Computed values

With DFT (PBEsol), we obtain for randomly placed Ti atoms on Al sites in IrAl (Pm-3m) (2.8 per 100 lattice sites, or 6% of the Al sites) a density ρ of 13.6 g/cm3 and a ΔV/V0 vs. the defect-free crystal with equal site count (uncertainty ≥ 0.5 percentage points) of 0.7 %.

With DFT (PBEsol), we obtain for randomly distributed B interstitials in ruthenium aluminide (RuAl) (Pm-3m, No. 221) (c = 6.1/100 per lattice site) a density ρ of 7.78 g/cm3 and a ΔV/V0 vs. the defect-free crystal with equal site count (uncertainty ≥ 0.5 percentage points) of 4.7 %.

Calculations on randomly placed Pd atoms on Ta sites in Ta (Im-3m) (12.0 per 100 lattice sites) with DFT (PBEsol) yield a density ρ of 16.7 g/cm3 and a ΔV/V0 vs. the defect-free crystal with equal site count (uncertainty ≥ 0.5 percentage points) of -2.4 %.

With rev-vdW-DF2, we obtain for solid La(C5Me5)2(C5HMe4) (C5HMe4 has SMILES Cc1c(C)c(C)[cH-]c1C) (hypothetical P-1 molecular crystal with 4 formula units in the primitive cell, packing taken from the Dy analog) a mass density of 1.404 g/cm3.